## IrCrFeO$_{6}$ (space group P-31c)
HSE06 hybrid DFT results
calculated band gap E$_{g}$: 0.52 eV

## CdNi(SO4)2 (space group P-3m1)
HSE06 hybrid DFT results
calculated band gap E$_{g}$: 5.16 eV